| Compound | Symmetry | Method | Result |
|---|---|---|---|
| KTlTiF$_6$ | P312, #149 | r²SCAN | mean Bader basin volume V$_{Bader}$ of K 19.8 Å3; mean Bader basin volume V$_{Bader}$ of Tl 33.4 Å3; mean Bader basin volume V$_{Bader}$ of Ti 6.5 Å3; mean Bader basin volume V$_{Bader}$ of F 17.1 Å3 |
| CsEuVS$_4$ | P2$_1$/m, #11 | r2SCAN+rVV10 | mean Bader basin volume V$_{Bader}$ of Cs 38.0 Å3; mean Bader basin volume V$_{Bader}$ of Eu 19.3 Å3; mean Bader basin volume V$_{Bader}$ of V 9.5 Å3; mean Bader basin volume V$_{Bader}$ of S 31.8 Å3 |
| Pt$_6$Zn$_5$Al | Immm, #71 | r²SCAN | mean Bader basin volume V$_{Bader}$ of Pt 19.0 Å3; mean Bader basin volume V$_{Bader}$ of Zn 10.2 Å3; mean Bader basin volume V$_{Bader}$ of Al 4.8 Å3 |
| FrLiLa2O4 | Cmcm | r²SCAN | mean Bader basin volume V$_{Bader}$ of Fr 35.4 Å3; mean Bader basin volume V$_{Bader}$ of Li 3.1 Å3; mean Bader basin volume V$_{Bader}$ of La 19.7 Å3; mean Bader basin volume V$_{Bader}$ of O 16.7 Å3 |
| Rb$_5$AuP$_2$ | P6$_3$/mmc, #194 | r2SCAN+rVV10 | mean Bader basin volume V$_{Bader}$ of Rb 31.3 Å3; mean Bader basin volume V$_{Bader}$ of Au 34.3 Å3; mean Bader basin volume V$_{Bader}$ of P 45.2 Å3 |
| NbV$_2$S | Cmcm, #63 | r²SCAN | mean Bader basin volume V$_{Bader}$ of Nb 16.0 Å3; mean Bader basin volume V$_{Bader}$ of V 11.5 Å3; mean Bader basin volume V$_{Bader}$ of S 15.7 Å3 |
| Zr5Co2Pd | I4/mcm | r²SCAN | mean Bader basin volume V$_{Bader}$ of Zr 16.3 Å3; mean Bader basin volume V$_{Bader}$ of Co 20.3 Å3; mean Bader basin volume V$_{Bader}$ of Pd 26.6 Å3 |
| YZrMo4 | F-43m | r²SCAN | mean Bader basin volume V$_{Bader}$ of Y 14.6 Å3; mean Bader basin volume V$_{Bader}$ of Zr 15.9 Å3; mean Bader basin volume V$_{Bader}$ of Mo 20.8 Å3 |
| Na2Ni5O10 | P-1 | r2SCAN+U | mean Bader basin volume V$_{Bader}$ of Na 9.0 Å3; mean Bader basin volume V$_{Bader}$ of Ni 7.0 Å3; mean Bader basin volume V$_{Bader}$ of O 13.4 Å3 |
| C$_{10}$H$_{14}$Cu$_2$N$_4$O$_8$ | P-1, #2 | r2SCAN+rVV10 | mean Bader basin volume V$_{Bader}$ of Cu 11.8 Å3; mean Bader basin volume V$_{Bader}$ of C 8.6 Å3; mean Bader basin volume V$_{Bader}$ of O 16.1 Å3; mean Bader basin volume V$_{Bader}$ of N 11.8 Å3; mean Bader basin volume V$_{Bader}$ of H 3.5 Å3 |
| BaPdGe$_2$ | Cmcm, #63 | r²SCAN | mean Bader basin volume V$_{Bader}$ of Ba 25.9 Å3; mean Bader basin volume V$_{Bader}$ of Pd 21.9 Å3; mean Bader basin volume V$_{Bader}$ of Ge 23.2 Å3 |
| CuP$_2$ | Pna2$_1$, #33 | r²SCAN | mean Bader basin volume V$_{Bader}$ of Cu 14.4 Å3; mean Bader basin volume V$_{Bader}$ of P 19.4 Å3 |